{"compound": "Sr3CaB8O16", "space_group": "P2", "method": "r²SCAN", "low-frequency dielectric constant": 6.6}
{"compound": "SnGeSe4", "space_group": "P4122", "method": "HSE", "calculated bandgap energy [eV]": 0.55}
{"compound": "Mg4Be16Se17S3", "space_group": "P-4m2", "system": "element: Mg", "method": "r²SCAN+rVV10, harmonic", "softest optical mode frequency at the Γ point (r2SCAN, negative for an unstable mode) [cm^-1]": 20, "highest Γ-point phonon frequency without LO-TO splitting (r2SCAN) [cm^-1]": 600, "ω_min at cell-doubling q-points (r2SCAN, negative if imaginary) [cm^-1]": 9, "largest-magnitude imaginary frequency in the r2SCAN phonon spectrum (shown as negative, 0 if none) [cm^-1]": 0, "highest frequency in the r²SCAN phonon dispersion [cm^-1]": 605, "first moment of the normalized r2SCAN phonon density of states [cm^-1]": 307}
{"compound": "alpha-sodium aluminate", "method": "r²SCAN", "high-frequency dielectric constant ε∞": 2.78, "lowest zone-center optical phonon frequency [cm^-1]": 210, "ω_max(Γ) with LO–TO splitting [cm^-1]": 826}